First-principles data

Cs₂NaSnOF₅ (#107) | r2SCAN shifted to the HSE06 gap | long-wavelength refractive index: 1.55 | ion-clamped dielectric constant: 2.40 | optical constant n at 589 nm: 1.56 | static electronic birefringence: 0.026 | optical anisotropy Δn (589 nm): 0.028 | Abbe number: 61
CrZrNbO₆ (#102) | HSE06 | maximum magnitude of the atomic-sphere moment μ(Cr): 2.47 μB
Cu(VO)₂(PO₄)₂ (#14) | r2SCAN+U | P–O nearest-neighbor distance: 1.52 Å | V–O nearest-neighbor distance: 1.65 Å | Cu–O nearest-neighbor distance: 1.94 Å
LaPdSi₃ (#107) | r2SCAN | n(La 5d) per atom summed over filled states: 2.2 | mean energy of the filled lanthanum 5d states measured from the Fermi level: -3.42 eV | n(La 4f) per atom summed over filled states: 0.2 | mean energy of the filled lanthanum 4f states measured from the Fermi level: -1.88 eV | n(Pd 4d) per atom summed over filled states: 9.2 | mean energy of the filled palladium 4d states measured from the Fermi level: -4.55 eV
RhInSn₂ (#63) | r2SCAN | interband imaginary permittivity ε″ at 3 eV: 20 | interband imaginary permittivity ε″ at 5 eV: 9.1
ZrCu₄Ge₂ (#136) | r2SCAN | enthalpy of formation: -0.28 eV per atom
Cu2FeSnS4 (P-42m) | HSE06 | calculated direct gap E_g^dir: 1.42 eV; vs experiment: Cu2FeSnS4 (I-42m): band gap 1.5 eV
La₂MnIr₄Ge₃ (#115) | r2SCAN | average partial charge on lanthanum by Bader partitioning: 1.63 e | average partial charge on manganese by Bader partitioning: 0.74 e | average partial charge on iridium by Bader partitioning: -1.16 e | average partial charge on germanium by Bader partitioning: 0.22 e